Computed values

Q: What does r²SCAN on HSE06 geometries give for the titanium–magnesium complex (Ti_Hf–Mg_Hf) in o-HfO2 in Pca21, #29 (charge -1, spin 1/2, about C1 symmetry, nucleus: Hf with 7 O at 2.02 to 2.25 Å, 2.25 Å from the atom with the most spin) (remark: this charge is never the stable one; the electron may be partly the host's own; the isotropic part lacks core polarization)?
A: The isotropic component of the ¹⁷⁷Hf hyperfine tensor is -15.2 MHz and the ¹⁷⁷Hf anisotropic hyperfine parameter b (A∥ = a + 2b) is 0.26 MHz.